Computed values

compound  space group  system  method  one-dimensional root-mean-square displacement of indium at 0 K from r2SCAN [Å]  one-dimensional root-mean-square displacement of indium at 298 K from r2SCAN [Å]
scandium indium nitride (Sc3InN2)  P6_3/mmc, hexagonal  element: In, at: M  r2SCAN, harmonic  0.0396  0.088